Calculated properties

Compound, Case, Theory, Remark, Result
interstitial H in amorphous In-Hf-Zn oxide (In:Hf:Zn = 3:1:2), mean over sites, HSE06 + transition-state theory with r²SCAN prefactors, a learned potential made the glass; not checked against measurements, "log10 proton hopping rate [s⁻¹], lowest-Ea jump to a neighboring O, charge +1, 100 °C 5.3; log10 proton hopping rate [s⁻¹], lowest-Ea jump to a neighboring O, charge +1, 250 °C 7.5"
V_OH defect (one H inside an O vacancy) in a-Ga-Sn-Zn-O with Ga:Sn:Zn = 1:2:4, site average, r²SCAN + transition-state theory, a learned potential made the glass; not checked against measurements, "common logarithm of the jump frequency in s⁻¹ for the lowest-barrier H migration step among metal cations, charge state +1, at 100 °C -6.7; common logarithm of the jump frequency in s⁻¹ for the lowest-barrier H migration step among metal cations, charge state +1, at 250 °C -1.0; common logarithm of the jump frequency in s⁻¹ for the lowest-barrier H migration step among metal cations, charge state +1, at 400 °C 2.2"
O_i in amorphous InGaZnO4 with a low mass density of 5.53 g/cm³, site average, DD-PBE0 + transition-state theory with r²SCAN prefactors, a learned potential made the glass; not checked against measurements; it may sooner change its charge at most sites; a lower hop is often missed, "log10 k_hop, O-O bond passing to a different O pair via the lowest barrier, k in s⁻¹, q = 0, 100 °C -8.9; log10 k_hop, O-O bond passing to a different O pair via the lowest barrier, k in s⁻¹, q = 0, 250 °C -2.6; log10 k_hop, O-O bond passing to a different O pair via the lowest barrier, k in s⁻¹, q = 0, 400 °C 0.9"
"F-doped amorphous In-Ga-O (one F_O, In:Ga = 1:2)", site average, HSE06 + transition-state theory with r²SCAN prefactors, a learned potential made the glass; not checked against measurements; a lower hop is often missed; one hop doesn't show how mobile it is, "log10 Γ for the lowest-barrier hop of F to another site, Γ in s⁻¹, q = +1, 100 °C -10.2; log10 Γ for the lowest-barrier hop of F to another site, Γ in s⁻¹, q = +1, 250 °C -3.5; log10 Γ for the lowest-barrier hop of F to another site, Γ in s⁻¹, q = +1, 400 °C 0.2"
"hydrogen interstitial defect in a-Sn-Zn-O, Sn/Zn = 1/2", site average, HISS + transition-state theory with r²SCAN prefactors, "a learned potential made the glass; not checked against measurements; leaves out hops that are too fast for the theory, which lowers the mean", "log10 proton hopping rate [s⁻¹], lowest-Ea jump to a neighboring O, charge +1, 100 °C 4.3; log10 proton hopping rate [s⁻¹], lowest-Ea jump to a neighboring O, charge +1, 250 °C 6.8; log10 proton hopping rate [s⁻¹], lowest-Ea jump to a neighboring O, charge +1, 400 °C 8.2"
"hydrogen interstitial defect in a-In-Sb-O, In/Sb = 5/1", site average, HISS + transition-state theory with r²SCAN prefactors, a learned potential made the glass; not checked against measurements; only 4 of 12 sites gave a value; a larger cell would probably lower r2SCAN's barrier at most sites, "log10 hopping rate [s⁻¹], metal-bound H to OH, lowest-Ea hop, charge state -1, 100 °C 1.8; log10 hopping rate [s⁻¹], metal-bound H to OH, lowest-Ea hop, charge state -1, 250 °C 5.0; log10 hopping rate [s⁻¹], metal-bound H to OH, lowest-Ea hop, charge state -1, 400 °C 6.9"
O vacancy holding one H in amorphous Ga-Zn oxide (Ga:Zn = 2:1), site average, r²SCAN + transition-state theory, a learned potential made the glass; not checked against measurements, "common logarithm of the jump frequency in s⁻¹ for the lowest-barrier H migration step among metal cations, charge state +1, at 100 °C -11.3; common logarithm of the jump frequency in s⁻¹ for the lowest-barrier H migration step among metal cations, charge state +1, at 400 °C -0.4"
interstitial Cl in amorphous In-Ga-Zn oxide (In:Ga:Zn = 3:1:1), mean over sites, r²SCAN + transition-state theory, a learned potential made the glass; not checked against measurements; a lower hop is often missed; one hop doesn't show how mobile it is, "log10 Γ for the lowest-barrier hop of Cl to another site, Γ in s⁻¹, q = -1, 100 °C -1.6; log10 Γ for the lowest-barrier hop of Cl to another site, Γ in s⁻¹, q = -1, 250 °C 2.5; log10 Γ for the lowest-barrier hop of Cl to another site, Γ in s⁻¹, q = -1, 400 °C 4.8"
"hydrogen interstitial defect in a-In-Mg-O, In/Mg = 5/1", site average, r²SCAN + transition-state theory, "a learned potential made the glass; not checked against measurements; in r2SCAN it would probably ionise first at some sites; leaves out hops that are too fast for the theory, which lowers the mean", "common logarithm of the jump frequency in s⁻¹ for the lowest-barrier H migration step among metal cations, charge state -1, at 100 °C 2.8; common logarithm of the jump frequency in s⁻¹ for the lowest-barrier H migration step among metal cations, charge state -1, at 250 °C 5.7; common logarithm of the jump frequency in s⁻¹ for the lowest-barrier H migration step among metal cations, charge state -1, at 400 °C 7.3"
"Cl-doped amorphous In-Zn-O (one Cl_O, In:Zn = 2:1)", site average, HSE06 + transition-state theory with r²SCAN prefactors, a learned potential made the glass; not checked against measurements; only 4 of 8 sites gave a value; a lower hop is often missed; one hop doesn't show how mobile it is, "log10 Γ for the lowest-barrier hop of Cl to another site, Γ in s⁻¹, q = +1, 100 °C -7.8; log10 Γ for the lowest-barrier hop of Cl to another site, Γ in s⁻¹, q = +1, 250 °C -1.7; log10 Γ for the lowest-barrier hop of Cl to another site, Γ in s⁻¹, q = +1, 400 °C 1.7"
interstitial H in amorphous Ga-Zn oxide (Ga:Zn = 1:1), mean over sites, r²SCAN + transition-state theory, a learned potential made the glass; not checked against measurements, "log10 proton hopping rate [s⁻¹], lowest-Ea jump to a neighboring O, charge +1, 100 °C 4.8"
"hydrogen interstitial defect in a-Sn-Zn-O, Sn/Zn = 1/1", site average, HSE06 (relaxed in HSE06) + transition-state theory with r²SCAN prefactors, a learned potential made the glass; not checked against measurements; in r2SCAN it would probably ionise first at some sites, "common logarithm of the jump frequency in s⁻¹ for the lowest-barrier H migration step among metal cations, charge state -1, at 100 °C 0.5; common logarithm of the jump frequency in s⁻¹ for the lowest-barrier H migration step among metal cations, charge state -1, at 250 °C 4.1; common logarithm of the jump frequency in s⁻¹ for the lowest-barrier H migration step among metal cations, charge state -1, at 400 °C 6.1"
(N2)_i in amorphous In–Ga–Zn–O (In:Ga:Zn = 4:1:1), mean over sites beside voids, DD-PBE0 + transition-state theory with r²SCAN prefactors, a learned potential made the glass; not checked against measurements; a lower hop is often missed; one hop doesn't show how mobile it is, "log₁₀(k/s⁻¹) of the lowest-barrier N2 migration hop at 100 °C, q = 0 -13.6; log₁₀(k/s⁻¹) of the lowest-barrier N2 migration hop at 250 °C, q = 0 -6.1; log₁₀(k/s⁻¹) of the lowest-barrier N2 migration hop at 400 °C, q = 0 -2.0"
an O vacancy holding one H in amorphous In-Ga-Zn oxide (In:Ga:Zn = 3:2:1), mean over sites, HSE06 (relaxed in HSE06) + transition-state theory with r²SCAN prefactors, "a learned potential made the glass; not checked against measurements; in r2SCAN it would probably ionise first at some sites; leaves out hops that are too fast for the theory, which lowers the mean", "common logarithm of the jump frequency in s⁻¹ for the lowest-barrier H migration step among metal cations, charge state +1, at 400 °C 1.3"
"Cl_i defect in amorphous In-Ga-Zn oxide, cation ratio In:Ga:Zn = 1:4:1", site average, DD-PBE0 + transition-state theory with r²SCAN prefactors, a learned potential made the glass; not checked against measurements; a lower hop is often missed; one hop doesn't show how mobile it is, "log10 Γ for the lowest-barrier hop of Cl to another site, Γ in s⁻¹, q = -1, 100 °C -6.7; log10 Γ for the lowest-barrier hop of Cl to another site, Γ in s⁻¹, q = -1, 250 °C -1.0; log10 Γ for the lowest-barrier hop of Cl to another site, Γ in s⁻¹, q = -1, 400 °C 2.2"
an interstitial O2 molecule in amorphous Ga2O3, mean over sites beside voids, HISS + transition-state theory with r²SCAN prefactors, a learned potential made the glass; not checked against measurements; only 4 of 8 sites gave a value; it may sooner change its charge at most sites; a lower hop is often missed; one hop doesn't show how mobile it is, "log₁₀(k/s⁻¹) of the lowest-barrier O2 migration hop at 100 °C, q = 0 -27.9; log₁₀(k/s⁻¹) of the lowest-barrier O2 migration hop at 250 °C, q = 0 -16.4; log₁₀(k/s⁻¹) of the lowest-barrier O2 migration hop at 400 °C, q = 0 -10.1"